Simulation summary

Calculations on a Ga atom (bonded to 4 O; 3.69 Å from the defect) at an O vacancy holding one H (charge +1; as H on metal; the missing O was bonded to 3 In and 1 Zn; nearest metals In at 1.8 Å, In at 2.5 Å, In at 2.8 Å, In at 2.9 Å and Zn at 3.0 Å) in InGaZnO4 in a low-density amorphous state at 5.53 g/cm³ with HSE06 on r2SCAN geometries (remark: such values missed their lab check; a learned potential made the glass) yield a ⁷¹Ga quadrupole coupling C_Q (eQV_zz/h) of 24.3 MHz. Calculations on H transfer from adsorbed HCO to the Mo/Si-terminated tetragonal MoSi2(110) surface to give CO* and H* with r2SCAN+rVV10//rev-vdW-DF2 (remark: not checked against measurements) yield a ΔE_rxn (species adsorbed separately) of -0.02 eV. With rev-vdW-DF2, we obtain for the band of the O-H stretch of hydrogen-bonded OH bonded to two Hf (one mode per cell) at the reacting site before the step OH* + aniline → NHPh* + H2O on hydroxylated (-111) surface of monoclinic HfO2 with 2.3 terminal OH/nm² and 2.3 bridging OH/nm² (1.3 nm² supercell) (remark: such values missed their lab check in r2SCAN+rVV10) a harmonic normal-mode frequency of 2949 cm-1. With ωB97M-V without VV10//ωB97X-D3(BJ), we obtain for gaseous RhCl3 (name: rhodium trichloride) (remark: not checked against measurements; a ground state's spin is unsure) an isotropic static electronic polarizability of 12.4 Å^3.